Simulation summary

r²SCAN+rVV10 predicts that I4/mcm W2B(211) on I4/mmm WSi2(101) has an interfacial work of separation of 4.31 J/m², a shortest film–substrate distance of 2.04 Å and a work function difference (W$_{2}$B minus WSi$_{2}$) of -0.34 eV. r²SCAN+rVV10 gives P21/m ZrTe3(10-1) on I-42d CuAlSe2(110) (remark: this method failed a lab check: work of separation) an interfacial work of separation of 0.55 J/m².